DFT results

With ωB97X-D3(BJ), we obtain for gaseous SOI2⁻ (doublet, anion of: diiodooxosulfur) a zero-point energy of 0.119 eV.

Calculations on gaseous H2SO4 (name: sulfuric acid) with ωB97X-D3(BJ) yield a zero-point energy of 1.089 eV, a lowest harmonic wavenumber of 259 cm-1 and a highest harmonic wavenumber of 3815 cm-1.

Calculations on gaseous Sb2⁺ (doublet, cation of: diantimony) with ωB97X-D3(BJ) yield a zero-point energy of 0.019 eV and a harmonic wavenumber of 301 cm-1.

Calculations on gaseous SbOF3⁻ (doublet, anion of: trifluorooxoantimony) with ωB97X-D3(BJ) yield a zero-point energy of 0.199 eV, a lowest harmonic wavenumber of 68 cm-1 and a highest harmonic wavenumber of 773 cm-1.

Calculations on gaseous ZnBr2⁻ (doublet, anion of: zinc dibromide) with ωB97X-D3(BJ) yield a zero-point energy of 0.031 eV.

With ωB97X-D3(BJ), we obtain for gaseous SF4Br⁺ (singlet, in loosely held pieces, cation of: bromotetrafluorosulfur) a zero-point energy of 0.337 eV, a lowest harmonic wavenumber of 29 cm-1 and a highest harmonic wavenumber of 993 cm-1.

With ωB97X-D3(BJ), we obtain for gaseous RuCl2(CO)3⁻ (doublet, anion of: tricarbonyldichlororuthenium) a zero-point energy of 0.729 eV.

Calculations on gaseous Bi(OMe)2 (name: dimethoxobismuth) with ωB97X-D3(BJ) yield a zero-point energy of 2.254 eV.

Calculations on gaseous SnMe3⁺ (singlet, cation of: trimethyltin) with ωB97X-D3(BJ) yield a zero-point energy of 2.946 eV.

With ωB97X-D3(BJ), we obtain for gaseous Ge(SH)3⁺ (singlet, cation of: tris(sulfanyl)germanium) a zero-point energy of 0.821 eV, a lowest harmonic wavenumber of 129 cm-1 and a highest harmonic wavenumber of 2723 cm-1.

With ωB97X-D3(BJ), we obtain for gaseous Zn(NHMe)⁺ (singlet, cation of: (methylamido)zinc) (remark: a ground state's spin is unsure; the ion is at best metastable) a zero-point energy of 1.438 eV, a lowest harmonic wavenumber of 190 cm-1 and a highest harmonic wavenumber of 3483 cm-1.

With ωB97X-D3(BJ), we obtain for gaseous Se(iPr)Cl (name: chloro(isopropyl)selenium) a zero-point energy of 2.618 eV.